Simulation summary

At the DFT-r2SCAN level, orthorhombic WPd₂ (Immm, No. 71) shows a ΔEf of -0.04 eV/atom. According to r2SCAN+rVV10, trigonal Sn₃SbTe₂ (P3̄m1, No. 164) has a ρ of 6.68 g/cm³, a decomposition energy ΔEd (compound minus competing phases) of 27 meV atom⁻¹, an atomization energy per atom of 3.17 eV/atom and a DOS at EF of 0.51 per eV per atom. At the DFT-HSE06 level, calciborite (CaB2O4) (Pccn) shows a computed lowest direct bandgap of 7.92 eV. At the the Boltzmann equation for a metal (on r2SCAN's electron-phonon coupling, with PBEsol's spin-orbit correction) level, tetragonal WP (P4₂mc, No. 105) shows an electron mean free path λ at 300 K (r2SCAN, with any SOC correction) of 8.0 nm, a phonon contribution to the electrical resistivity at 300 K at the r2SCAN level, with any spin-orbit coupling (SOC) correction included of 20.88 μΩ cm, a square-wire resistivity ρ (w = 8 nm, T = 300 K) of 26.7 μΩ cm, a Drude relaxation time at 300 K (r2SCAN, with any spin-orbit correction) of 12.8 fs, a resistivity anisotropy ρ_max/ρ_min (r2SCAN, with any spin-orbit correction) of 3.98 and a r2SCAN electron-phonon resistivity at 300 K in the lowest-resistivity direction, including any SOC correction of 15.67 μΩ cm. According to r2SCAN+rVV10, orthorhombic PtI₂ (Pnnm, No. 58) (temperature: 300) has a lattice contribution to the thermal conductivity at 300 K, maximized over direction (Boltzmann equation, r2SCAN functional) of 5.71 W/m·K, a r2SCAN-BTE orientationally averaged lattice thermal conductivity at 300 K in the isotopically pure limit of 2.15 W/m·K, a Γ_4ph/Γ_total of heat-carrying phonons at 300 K (r2SCAN, BTE) of 28.1 %, a phonon mean free path at 50% cumulative lattice thermal conductivity at 300 K (BTE, r2SCAN) of 11.4 nm, a κL along a at 300 K (BTE, r2SCAN) of 0.36 W/m·K and a phonon thermal conductivity along b at 300 K from r²SCAN Boltzmann transport calculations of 0.36 W/m·K. According to strained cells' stresses (r2SCAN+U), monoclinic Ag₃Cu₅O₄ (C2/m, No. 12) (temperature: 600, bands: hse06, carriers: electrons, doping: 19) has a longitudinal elastic stiffness given to AMSET of 94 GPa. According to HSE06 with spin-orbit coupling, rhombohedral YBiZrO₄Se (R3m, No. 160) has a Rashba contribution to the spin texture at the valence band edge (HSE06) of 0.00 %. At the DFT-r2SCAN level, a hexagonal MnB₄(101̄0) slab (P6₃/mmc, No. 194) shows a surface energy σ of 2.48 J/m². At the strained cells' levels (r2SCAN, without spin-orbit coupling) level, tetragonal LiTlS (P4/nmm, No. 129) (temperature: 900, bands: hse06, carriers: electrons, doping: 19) shows an electron DP constant of 1.8 eV. According to DFT-r2SCAN, VO2F (Cc) has a K0 of 33 GPa. According to strained cells' stresses (r2SCAN), Ba3(AsO4)2 (R-3m) (temperature: 900, bands: hse06, carriers: electrons, doping: 19) has a longitudinal elastic stiffness given to AMSET of 126 GPa. At the HSE06+D3 level, tetragonal ZnPtW₂S₈ (P4₂/mcm, No. 132) shows a computed lowest direct bandgap of 1.90 eV, a computed Eg (with SOC) of 1.74 eV, a ρ of 5.09 g/cm³ and a decomposition energy ΔEd (compound minus competing phases) of 330 meV atom⁻¹. At the DFT-r2SCAN level, hexagonal Lu₃Sc₂Ge₃ (P6₃/mcm, No. 193) shows a K0 of 87 GPa. According to r2SCAN+U, brannerite-type CdV₂O₆ (temperature: 300) has a phonon thermal conductivity κph in the direction where it is highest, from the Boltzmann equation with r2SCAN+U at 300 K of 7.17 W/m·K, an average lattice thermal conductivity of the isotopically pure crystal at 300 K (BTE, r2SCAN+U) of 4.38 W/m·K, a Γ_4ph/Γ_total of heat-carrying phonons at 300 K (r2SCAN+U, BTE) of 11.1 %, a r2SCAN+U BTE phonon MFP at 50% thermal conductivity accumulation at 300 K of 5.4 nm, a κL along a at 300 K (BTE, r2SCAN+U) of 3.00 W/m·K and a b-axis κL at 300 K from the phonon BTE with r2SCAN+U of 7.17 W/m·K. At the DFT-r2SCAN level, orthorhombic LaYGa₂O₆ (Pmn2₁, No. 31) shows a volume of 11.4 Å3/atom. According to r2SCAN+U, Cs3GaO3 (C2/m) has a ΔEf of -1.76 eV/atom.